Calculations on MgRh2Zn2 intermetallic in P4/mbm, tetragonal with MS-PBEl yield an average DOS within approximately ±0.2 eV of the Fermi level of 0.343 states/eV per atom.
Calculations on a (100) film of MoB (about 8 Å thick, with W for the outermost Mo) with GGA-PBEsol yield an average DOS within approximately ±0.2 eV of the Fermi level of 0.578 states/eV per atom.
Calculations on PtGaSi (platinum gallium silicide) in P4/nmm, tetragonal with GGA-PBEsol yield an average DOS within approximately ±0.2 eV of the Fermi level of 0.336 states/eV per atom.
With r2SCAN+rVV10, we obtain for La2Ir2Ni in Immm an average DOS within approximately ±0.2 eV of the Fermi level of 0.454 states/eV per atom.
Calculations on the (0001) surface of Fe2Co3 intermetallic in R-3m, rhombohedral (d_slab = 4.0 Å) with r²SCAN yield an average DOS within approximately ±0.2 eV of the Fermi level of 0.681 states/eV per atom, a degree of spin polarisation around EF of -62.63 %, a maximum local spin moment of 3.021 μ_B and a μ_orb of the most magnetic element of 0.051 μ_B.
Calculations on FeRh2Ge in I4/mmm with DFT-LDA yield an average DOS within approximately ±0.2 eV of the Fermi level of 0.959 states/eV per atom, an average vF of 2.626 10⁵ m/s, a degree of spin polarisation around EF of -59.44 % and a maximum local spin moment of 2.802 μ_B.
With AM05, we obtain for a film with its surfaces parallel to the (100) planes of Sr4Sb2N (thickness ≈ 10 Å, indices referred to the ordered cell) an average DOS within approximately ±0.2 eV of the Fermi level of 1.057 states/eV per atom.
With r²SCAN, we obtain for the (010) surface of NbWAl6 intermetallic in C2/m, monoclinic (d_slab = 5.8 Å) an average DOS within approximately ±0.2 eV of the Fermi level of 0.316 states/eV per atom.
Calculations on a Ti6C3N2(110) slab in C2/m, monoclinic (d_slab = 8.7 Å) with GGA-PBEsol yield an average DOS within approximately ±0.2 eV of the Fermi level of 0.537 states/eV per atom.
With HISS, we obtain for the (110) surface of ScV4Ru5 intermetallic in P4/mmm, tetragonal (d_slab = 4.2 Å) an average DOS within approximately ±0.2 eV of the Fermi level of 0.630 states/eV per atom.
Calculations on a 2D form of TiSnSe4 (titanium tin selenide) in C2/m, monoclinic (4-layer) with HSE06+D3(BJ) yield an average DOS within approximately ±0.2 eV of the Fermi level of 0.213 states/eV per atom.
Calculations on a (110) film of Sc5GeS4 (about 12 Å thick ({210} on the underlying cubic axes), with Y for the outermost Sc) with HSE yield an average DOS within approximately ±0.2 eV of the Fermi level of 0.381 states/eV per atom.
With r2SCAN+D3(BJ), we obtain for the (110) surface of Pd7SnP2 (palladium tin phosphide) in Fmmm, orthorhombic (d_slab = 7.9 Å) an average DOS within approximately ±0.2 eV of the Fermi level of 0.394 states/eV per atom.
With HSE03, we obtain for an inverse Heusler Mn2CoSb(110) slab (d_slab = 8.3 Å) an average DOS within approximately ±0.2 eV of the Fermi level of 0.293 states/eV per atom, a degree of spin polarisation around EF of -7.58 % and a maximum local spin moment of 4.044 μ_B.
With MS-B86bl, we obtain for VIr3 intermetallic in P6_3/mmc, hexagonal an average DOS within approximately ±0.2 eV of the Fermi level of 0.375 states/eV per atom.
Calculations on the (100) surface of Ag2Zn2Sn intermetallic in P4/mbm, tetragonal (d_slab = 3.9 Å) with r²SCAN (remark: doubtful) yield an average DOS within approximately ±0.2 eV of the Fermi level of 0.342 states/eV per atom.